Computed values

4H-silicon carbide, carbon-site fluorine (F_{C}), k-type C site, M = 1 μB (q = 0), M = 0 μB (q = -1), metastable structure at q = -1
functional: r²SCAN
remark: one charge would lose its carrier to a band; such values missed their lab check
full width at half maximum of the emission band at 0 K for hole capture at charge -1: 0.44 eV

zinc blende SiGe, vacancy on the germanium sublattice (V_{Ge}), ordered-alloy cell, N↑ − N↓ equivalent to 1 μB with defect charge -1 and 2 μB with defect charge -2
functional: r²SCAN
remark: the same atoms are lower as another defect; the spin is unsure; the carrier changes its orbital on the way; from an extrapolated curve; such barriers missed their lab check, and real ones can be far lower
hole capture barrier Eb (classical, CCD, initial charge state q = -2): 0.54 eV

a shorted capacitor of tetragonal (P4mm) BaTiO3 (001) between Ir(001) electrodes, 16 cation planes thick, ending in TiO2 below and BaO above, fcc Ir strained to fit the film, abrupt single-domain model, polarized away from the top interface, planes counted from the interface that the polarization points away from
functional: r2SCAN+rVV10
remark: not checked against measurements
polar cation–anion off-centring along the film normal in cation layer 7: 0.11 Å
polar cation–anion off-centring along the film normal in cation layer 8: 0.13 Å
polar cation–anion off-centring along the film normal in cation layer 9: 0.10 Å
polar cation–anion off-centring along the film normal in cation layer 10: 0.12 Å
polar cation–anion off-centring along the film normal in cation layer 11: 0.09 Å
polar cation–anion off-centring along the film normal in cation layer 12: 0.11 Å

the gas-phase ion-pair formation e⁻ + MoOCl(NEtMe) → MoCl(NEtMe)⁺ (rearranged) + O⁻ + e⁻
functional: B2GP-PLYP-D3(BJ)//ωB97X-D3(BJ)
remark: not checked against measurements; a ground state's spin is unsure
thermochemical threshold at 0 K: 12.09 eV

SiH2N(CH3)2(ads) → N(CH3)2(ads) + SiH2(ads) on Mo5Si3(110) with Si termination
functional: rev-vdW-DF2
remark: this method missed its lab check
activation barrier relative to the adsorbed reactant: 0.88 eV

α-alumina (No. 167), oxygen-site carbon (C_{O}), charge state -1, 1 unpaired electron, free-carrier scattering neglected, directionally averaged
functional: HSE06 (partly with r2SCAN force constants) + T-matrix and Boltzmann transport
remark: the same calculation in r2SCAN missed its lab check on dopants that give free carriers; the defect's scattering is probably a little low; leaves out scattering by the defect's spin or reorientation
κ_lat(300 K) at a defect concentration of 1×10¹⁷ cm⁻³: 37.3 W/m-K
kL (300 K, defect conc. 1e18 cm⁻³): 37.3 W/m-K
κL at 300 K with 1 × 10¹⁹ defects/cm³: 37.0 W/m-K
lattice heat conductivity for 1 × 10²⁰ defects per cubic centimetre at 300 K: 34.8 W/m-K
lattice thermal conductivity (LTC) with 1 × 10^21 defects/cm^3 at T = 300 K: 25.9 W/m-K

Mo(CO)6 on bare θ-phase TaN(0001) terminating in Ta, molecular adsorption, coverage 1.12 nm⁻²
functional: rev-vdW-DF2
remark: partly dissociated, with a bond stretched by over 18%; the surface is metastable, as it has a lower form; at best metastable, as a reacted form is lower in r2SCAN+rVV10
shortest Mo(adsorbate)-Ta(surface) bond length: 2.70 Å

TiN (titanium nitride) (No. 225), randomly distributed Cl_N substitutional defects, c = 5.8/100 per lattice site, or 12% relative to N sites only
functional: GGA-PBEsol
ρ: 5.34 g/cm³
(V − V_perfect)/V_perfect at equal number of lattice sites (uncertainty ≥ 0.5 pp): 7.2 %